Simulation summary

[HSE06 on r2SCAN geometries] GaN (hexagonal, P63mc) with 2.78% Se occupancy on the N site (1.2×10²¹ cm⁻³), neutral dopants on a regular lattice, r2SCAN cell of the dopant-free crystal, SOC off (remark: not checked against measurements): rms electron–impurity matrix element times supercell volume at momentum transfer 0.61 Å⁻¹, 1.21 eV from the band edge = 66 eV Å³